rigid-ion Morse (force field) run on Mg3Ti2O7 (Cmc21), under biaxial strain of +2.4% in the (001) plane finished: energy relative to the unstrained cell = 11.07 meV/atom, mean in-plane stress, positive in tension = 6.920 GPa
PBE run on cadmoselite (cadmium(II) selenide), +1.5% uniaxial deformation along [11-20] finished: energy relative to the unstrained cell = 0.853 meV/atom, uniaxial stress, positive in tension = 0.605 GPa
PBE run on InGaAl2N4 (P3m1), +1% uniaxial deformation along [0001] finished: energy relative to the unstrained cell = 1.124 meV/atom, uniaxial stress, positive in tension = 3.080 GPa
PET-OMAD-S (machine-learned potential) run on BaSrHf2O6 (P4/mmm), +2.4% uniaxial strain along [001] finished: energy relative to the unstrained cell = 7.168 meV/atom, uniaxial stress, positive in tension = 6.588 GPa
r²SCAN run on Sn2Ge3SSe4 (Cm), under biaxial strain of +1% in the (001) plane finished: energy relative to the unstrained cell = 1.466 meV/atom, mean in-plane stress, positive in tension = 1.013 GPa
rigid-ion Morse (force field) run on TiO2 (titania) (Fd-3m), under biaxial strain of +3% in the (001) plane finished: energy relative to the unstrained cell = 8.205 meV/atom, mean in-plane stress, positive in tension = 1.876 GPa
PET-OMAD-S (machine-learned potential) run on HfSiC2 (Cm), +6.75% shear, axes [010] and [100] finished: energy relative to the unstrained cell = 11.01 meV/atom, shear stress = 3.825 GPa
PET-OMat-S (machine-learned potential) run on CdSnPAs (R3m), -2.4% uniaxial strain along [0001] finished: energy relative to the unstrained cell = 3.029 meV/atom, uniaxial stress, positive in tension = -1.429 GPa
LDA run on Sn4S5Se3, sheet, +0.5% uniaxial strain in its plane, at right angles to a shortest lattice vector finished: energy relative to the unstrained cell = 0.140 meV/atom, uniaxial stress, positive in tension = 0.344 N/m
SevenNet-0 (machine-learned potential) run on beta-NaFeO2-type magnesium silicon nitride, +2% uniaxial deformation along [100] finished: energy relative to the unstrained cell = 3.002 meV/atom, uniaxial stress, positive in tension = 4.473 GPa
PBEsol run on MgZn3S4 (P3m1), under biaxial strain of +1.5% in the (0001) plane finished: energy relative to the unstrained cell = 3.830 meV/atom, mean in-plane stress, positive in tension = 2.007 GPa
SevenNet-0 (machine-learned potential) run on W2MoGe3Si3 (Cm), -1.5% uniaxial strain along [001] finished: energy relative to the unstrained cell = 1.619 meV/atom, uniaxial stress, positive in tension = -2.440 GPa
PBEsol run on SnGeSi6 (Pm), [010] axis strained by +1.5%, remaining dimensions unchanged finished: energy relative to the unstrained cell = 2.328 meV/atom, uniaxial stress, positive in tension = 2.284 GPa
Tersoff (force field) run on 24R-carborundum, +3% shear, axes [1-100] and [0001] finished: energy relative to the unstrained cell = 5.417 meV/atom, shear stress = 5.726 GPa
PET-OMat-S (machine-learned potential) run on MgZnO2 (Pm), under biaxial strain of -2% in the (010) plane finished: energy relative to the unstrained cell = 5.121 meV/atom, mean in-plane stress, positive in tension = -3.192 GPa
PET-OMAD-S (machine-learned potential) run on Mg3B5C (Amm2), +2.4% biaxial strain in the (010) plane, other dimensions held finished: energy relative to the unstrained cell = 12.24 meV/atom, mean in-plane stress, positive in tension = 8.547 GPa
PBE run on AgCuCl2 (P3m1), +3.6% biaxial strain in (0001), no Poisson relaxation finished: energy relative to the unstrained cell = 10.55 meV/atom, mean in-plane stress, positive in tension = 2.109 GPa
PBE run on ZrSnS2Se2, atomically thin sheet, +3% in-plane biaxial strain finished: energy relative to the unstrained cell = 11.55 meV/atom, mean in-plane stress, positive in tension = 1.429 N/m
PBE+D3(BJ) run on Mo4S5Se3 (P3m1), under biaxial strain of +2% in the (0001) plane finished: energy relative to the unstrained cell = 11.27 meV/atom, mean in-plane stress, positive in tension = 4.809 GPa
PET-MAD-S 1.6 (machine-learned potential) run on HfTi5N6 (C2/m), -0.8% biaxial strain in the (010) plane finished: energy relative to the unstrained cell = 1.823 meV/atom, mean in-plane stress, positive in tension = -3.782 GPa
MACE-MPA-0 (machine-learned potential) run on Cd3HgTe4 (Cm), -1% biaxial strain in the (100) plane finished: energy relative to the unstrained cell = 1.499 meV/atom, mean in-plane stress, positive in tension = -0.658 GPa
MACE-MPA-0 (machine-learned potential) run on Ti2CoSi (F-43m), -1% biaxial strain in the (001) plane finished: energy relative to the unstrained cell = 1.140 meV/atom, mean in-plane stress, positive in tension = -1.312 GPa
PBEsol run on BaB2ZrO6 (R-3), under biaxial strain of -2% in the (0001) plane finished: energy relative to the unstrained cell = 6.473 meV/atom, mean in-plane stress, positive in tension = -3.740 GPa
SevenNet-l3i5+D3(BJ) (machine-learned potential) run on HfTi3O8 (Cm), +2.4% biaxial strain in the (010) plane, other dimensions held finished: energy relative to the unstrained cell = 17.03 meV/atom, mean in-plane stress, positive in tension = 8.430 GPa